Ga2TaSbO8 (Cmmm, no. 65), at 6 GPa; PET-OMat-S (machine-learned potential); volume: 10.9 Å³/atom
HfMo2Si3C6 (P3m1, no. 156); DFT-LDA; density of states within about 0.4 eV of the Fermi level: 0.314 states/eV per atom
IrPd3 (Pm-3m, no. 221); r2SCAN+rVV10 (remark: doubtful); mean Fermi velocity: 3.472 10⁵ m/s
paramontroseite VO2, -1.6% biaxial strain in the (010) plane; PBEsol+SOC; density of states within about 0.4 eV of the Fermi level: 0.522 states/eV per atom; largest spin moment on one atom: 1.018 μB; largest orbital moment on one atom, in size: 0.024 μB
TaW2Ga (Ama2, no. 40); N12; density of states within about 0.2 eV of the Fermi level: 0.437 states/eV per atom
Nb2Re2S5Te3 (P3m1, no. 156), +2% biaxial strain in the (0001) plane; BEEF-vdW; density of states within about 0.4 eV of the Fermi level: 0.795 states/eV per atom; energy relative to the unstrained cell: 5.693 meV/atom; mean in-plane stress, positive in tension: 2.000 GPa
Ti2MnFe (P4/mmm, no. 123), P4/mmm order with 33% unlike pairs; DFT (PBEsol); volume: 12.5 Å³/atom
MgCdAgInS4 (Cm, no. 8), +3.6% shear strain between [001] and [010]; r2SCAN meta-GGA; onset of strong absorption (10 per μm): 3.256 eV; reflectance at 589 nm: 18.18 %; refractive index at 589 nm: 2.473; extinction coefficient at 589 nm: 0.168; refractive index at 193 nm: 2.268; extinction coefficient at 193 nm: 1.347
SrPtGa2Pb (I4mm, no. 107), at 10 GPa; HSE06 hybrid DFT; computed band gap: 0.00 eV
Ca4Al4P4CN3 (I4mm, no. 107); r2SCAN-L (remark: doubtful: it includes the strain energy of another functional's geometry); formation energy: -0.51 eV/atom
In2B3N3P2 (I-4m2, no. 119); rSCAN; formation energy: -0.05 eV/atom
Ti2VPd12 (I4/m, no. 87); DFT (PBEsol); density of states within about 0.4 eV of the Fermi level: 0.946 states/eV per atom; spin polarisation near the Fermi level: 5.12 %; largest spin moment on one atom: 1.064 μB
Pb7SnS8 (Fm-3m); MACE-MPA-0 (machine-learned potential); lowest optical phonon at the zone centre (negative if imaginary): -57.66 cm⁻¹
CdV2O4 (Cmcm, no. 63); optPBE-vdW (remark: not the ground state; doubtful: it includes the strain energy of another functional's geometry); formation energy: -2.03 eV/atom
Al2PAs (R3m), -1.6% biaxial strain in the (10-10) plane; GFN1-xTB (tight binding); energy relative to the unstrained cell: 4.433 meV/atom; mean in-plane stress, positive in tension: -2.094 GPa
InAl3As2P2 (Pm, no. 6); r2SCAN meta-GGA; mean distance from the In site to its 4 nearest neighbours: 2.560 Å